* orthorhombic HfO2 (Pca21, no. 29), W substituting for Hf, charge +1, spin 1/2, about C1 symmetry, nucleus: W with 7 O at 1.93 to 2.20 Å, part of the defect and with the most spin: PBEsol on HSE06 geometries (remark: transition-metal guests' couplings missed their lab check; the electron may be partly the host's own; the orbital term is left out, and may be large; the isotropic part lacks core polarization) anisotropic ¹⁸³W hyperfine coupling constant b (A∥ = a + 2b) -31.7 MHz
* HfZrO4 (Pc), W on Hf's site next to a vacancy of O, polar orthorhombic phase, Hf and Zr in alternate (001) planes, charge 0, spin 1, on the O site with 2 Hf and 2 Zr at a mean 2.19 Å, about C1 symmetry, nucleus: W with 6 O at 2.07 to 2.17 Å, part of the defect and with the most spin: DD-PBE0 on HSE06 geometries (remark: transition-metal guests' couplings missed their lab check; the orbital term is left out, and may be large; the isotropic part lacks core polarization) anisotropic ¹⁸³W hyperfine coupling constant b (A∥ = a + 2b) 7.36 MHz